Calculated properties

HSE06@PBE run on cubic BaSrHf2O6 (Fm-3m), -3% (001) biaxial strain finished: theoretical direct gap E_g,dir = 5.401 eV
DFT-PBEsol run on trigonal GeSi2C2Sn (P3m1), +3.6% equibiaxial strain in (0001), other strain components zero finished: electronic DOS in a window of about ±0.2 eV centered on the Fermi energy = 0.114 states/eV per atom, total energy per atom referenced to zero strain = 31.41 meV/atom, direction-averaged in-plane stress σ_ip (positive for tension) = 8.397 GPa
DFT-PBE run on L12 Ni3Fe (Pm-3m) finished: electronic DOS in a window of about ±0.2 eV centered on the Fermi energy = 0.741 states/eV per atom, mean Fermi velocity ⟨v_F⟩ = 3.288 10⁵ m/s, electron spin polarization in an energy window around E_F = -59.41 %, maximum site-projected spin moment = 2.880 μB; vs measured: ordered moment 2.97 μB (Cu3Au type (L1_2), for Fe, 298 K, neutron diffraction and magnetization)
DFT-PBE run on BAl3N4 (P-43m) finished: mean atomic volume = 9.4 Å^3/atom